DFT results

formula; symmetry; system; theory; remark; result
monoclinic ordered Ta0.5Nb0.5As0.25P0.75; C2; -2% uniaxial deformation along [100]; LDA; doubtful; electronic density of states near the Fermi level (within about 0.2 eV) 0.110 states/eV per atom
tetragonal ordered KTa0.5Nb0.5O3; P4/mmm; at p = 4 GPa; rev-vdW-DF2; -; theoretical minimum direct energy gap 1.939 eV